Computed values

[RPBE//r2SCAN+rVV10] (101) surface of α-cristobalite SiO2 with 4.9 Q³ silanols per nm², reaction O-GeMe3* + H → O-GeMe2* + CH4 (ligand's removal by a hydrogen atom; following O-H* + GeMe4 → O-GeMe3* + CH4; the grafted Ge is bonded to one O of the surface), computational cell spanning 1.63 nm^2 (remark: not checked against measurements): adsorption energy before reaction (negative if bound) = 0.15 eV, reaction energy (from the separated reactants to the separated products) = -1.45 eV, reaction energy (from the separated reactants to the adsorbed products, before desorption) = -1.33 eV, desorption energy of the gaseous product = -0.12 eV